Within LDA, hexagonal Cu6GaSn (P-6m2, hexagonal) is found to have a computed band gap of 0.00 eV. Within HISS, a (0 0 1) slab of cubic YGaF6 (Fm-3m, cubic) (t_film = 16.2 Å) is found to have a computed band gap of 8.47 eV. Au2AlGaS4 (I222) was studied in HSE06+D3, where its computed band gap equals 2.13 eV. trigonal Ga8Sb7P (P3m1, trigonal) was studied in B3LYP, where its computed band gap equals 0.76 eV. A (11-20) slab of hexagonal Zr4GeC2S (P-6m2, hexagonal) (t_film = 6.7 Å) was studied in r2SCAN+D3(BJ), where its computed band gap equals 0.00 eV. Within HSE06, a (1 0 0) slab of tetragonal InGa2Sn (P4/nmm, tetragonal) (t_film = 4.9 Å) is found to have a computed band gap of 0.00 eV. A (1 0 0) slab of tetragonal GaAl4As3Sb2 (I-4m2, tetragonal) (t_film = 6.2 Å) was studied in HISS, where its computed band gap equals 0.76 eV. Within HSE06, orthorhombic SrIrIn2Ga2 (Pmma, orthorhombic) is found to have a computed band gap of 0.00 eV. Within HISS, a slab model of the (001) surface of Sc5Si2Te2 (approximately 11 Å thick, indexed in the ordered unit cell, with Y on the outermost Sc sites) is found to have a computed band gap of 0.00 eV. Within HISS, hexagonal NiSn (P6/mmm, hexagonal) is found to have a computed band gap of 0.00 eV. Within HSE06, the (100) surface of CdC4N2H4Cl2 (C2/m) (17.3 Å film) is found to have a computed band gap of 3.86 eV. orthorhombic Co2Pd6Ni (Fmmm, orthorhombic) was studied in HSE06, where its computed band gap equals 0.00 eV. orthorhombic Hf2IrPd (Cmcm, orthorhombic) was studied in optB88-vdW, where its computed band gap equals 0.00 eV. orthorhombic W3Ta3Al2 (Pmm2, orthorhombic) was studied in HSE06, where its computed band gap equals 0.00 eV. Within HSE06, a (11-20) slab of rhombohedral InAlAsSb (R3m, rhombohedral) (t_film = 8.6 Å) is found to have a computed band gap of 1.46 eV. IrPt4 (I4/m) was studied in PBEsol, where its computed band gap equals 0.00 eV.